DFT (PBEsol) gives CaCdNi5Zn5 in P3m1 (remark: doubtful: the cell and its end members may not have kept one structure) a mixing energy relative to Ca2Ni5Zn5 and Cd2Ni5Zn5 in the P-3m1 structure of 2.280 meV atom⁻¹.